Simulation summary

Q: What does optB88-vdW give for YAg2NaCl6 in R3?
A: The CBM effective mass is 0.43 m_0.

Task: estimate the DFT (PBEsol) result for ordered Li0.5Na0.5AlSe2 in I-42m (fixed LiAgAl2Se4 cell).
Answer: CBM effective mass 0.22 m_0